Calculated properties

Task: estimate the r²SCAN result for a (101)-oriented surface of CaGe2Pd5 (I4/mmm).
Answer: γ_surf 0.87 J/m^2

Task: estimate the HSE result for LiMoO6V (Cm).
Answer: computed Eg 4.40 eV